rhombohedral In₇P₅As₂ (space group R3m), (0001)-plane biaxial strain: +0.5%
functional: GFN1-xTB (tight binding)
volume: 27 Å³/atom

orthorhombic WSnSi (space group Cmcm)
functional: MACE-MPA-0 (machine-learned potential)
volume: 16 Å³/atom

tetragonal Ba₂SnTiO₆ (space group P4/mmm)
functional: PET-OMat-S (machine-learned potential)
volume: 14 Å³/atom

ScIn2AlO6 (space group Cm), -1% uniaxial strain along [100]
functional: MACE-MPA-0 (machine-learned potential)
volume: 13 Å³/atom

tetragonal TiAuCu₂ (space group P4/mmm)
functional: PBEsol
volume: 14 Å³/atom

ZrHf7Si8 (space group Pmmm), at 16 GPa
functional: PBEsol
volume: 15 Å³/atom

orthorhombic zinc silicon nitride (space group Pna2₁), uniaxially strained by +0.5% along [100]
functional: r2SCAN
volume: 10 Å³/atom

cubic GaAlC (space group F-43m)
functional: r²SCAN+SOC
volume: 14 Å³/atom

PtCu2 (space group P-3m1), +1% biaxial strain in the (0001) plane
functional: PBE
volume: 14 Å³/atom

V8CN (space group P4/mmm), at 6 GPa
functional: PBE
volume: 12 Å³/atom

rhombohedral InGaN₂ (space group R-3m)
functional: PBE
volume: 11 Å³/atom

tetragonal TaIrCo₂ (space group P4/mmm)
functional: r²SCAN+rVV10
volume: 13 Å³/atom

In5AlPSb5 (space group Cm), +2% uniaxial strain along [100]
functional: LDA
volume: 31 Å³/atom

rhombohedral BiAlO₃ (space group R3m), uniaxially strained by +1.5% along [11-20]
functional: PBE
volume: 12 Å³/atom

Sc2AlBiO6 (space group R3), R3 order with 25% unlike pairs
functional: PBEsol
volume: 11 Å³/atom

tetragonal PZT 50/50 (Pb₂ZrTiO₆) (space group I4/m), (110)-plane biaxial strain: +2%
functional: PBEsol
volume: 13 Å³/atom